| Formula | Symmetry | Case | Theory | Remark | Result | experiment |
|---|---|---|---|---|---|---|
| rock-salt ScN | #225 | - | SevenNet-l3i5 (machine-learned potential) | - | longitudinal wave velocity of the polycrystalline aggregate 9.498 km s⁻¹; polycrystalline shear wave velocity 5.726 km s⁻¹; Debye characteristic temperature from elastic data 835.9 K | Debye temperature = 721 K |
| AlGaPAs | Pmc21 | +1.2% shear strain between [001] and [010] | PBE+D3(BJ) | - | directionally averaged hole effective mass (harmonic mean) 0.272 m_0 | - |
| tetragonal RuMo | #123 | on the lattice of MoCu | r2SCAN | without LO-TO splitting | highest optical phonon frequency at Γ 242 cm^-1 | - |
| AuCu2AsTe4 | P-42m | - | PW91 | - | mean atomic volume 29 Å^3/atom | - |
| tetragonal SnCuO2 | #99 | +1.5% uniaxial strain along [001] | PBE+D3(BJ) | doubtful | c-axis lattice parameter 4.120 angstrom | - |
| rhombohedral Sb2STe2 | #160 | - | LDA | - | directionally averaged hole effective mass (harmonic mean) 0.254 m_0 | - |
| HT-clinoenstatite MgSiO3 | - | +1% biaxial strain in the (010) plane, other dimensions held | vdW-DF-cx | - | calculated VBM–CBM gap 4.4 eV | unstrained MgSiO3 (enstatite, Pbca): band gap = 8.8 eV (300 K, normal-incidence specular reflectance) |
| hexagonal CuNb | #187 | - | BLYP | without LO-TO splitting | highest optical phonon frequency at Γ 204 cm^-1 | - |
| trigonal Zr2GeSiO8 | #143 | - | rigid-ion Morse (force field) | - | mean atomic volume 25 Å^3/atom | - |
| tetragonal Re2AuLiO8 | #82 | - | MACE-MPA-0+D3(BJ) (machine-learned potential) | - | mean atomic volume 15 Å^3/atom | - |
| Ge2TiSbTe5 | P3m1 | - | rev-vdW-DF2 | doubtful | density of states within about 0.2 eV of the Fermi energy 0.378 states/eV per atom; spin polarization near EF 77.89 % | - |
| orthorhombic AlScYN3 | #44 | - | PBE | - | mean atomic volume 12 Å^3/atom | - |
| hexagonal Pt2Ge | #194 | - | PBEsol | - | mean atomic volume 15 Å^3/atom | - |
| wurtzite CuCl | #186 | - | GW (G0W0@PBE) | - | calculated VBM–CBM gap 1.7 eV | CuCl (γ): band gap = 3.4 eV (direct) |
| rhombohedral CdCl2 | #166 | - | r²SCAN+D3(BJ) | without LO-TO splitting | highest optical phonon frequency at Γ 234 cm^-1 | - |
| hexagonal MoW4N5 | #187 | -1% biaxial strain in the (0001) plane | LAK | - | mean atomic volume 10 Å^3/atom | - |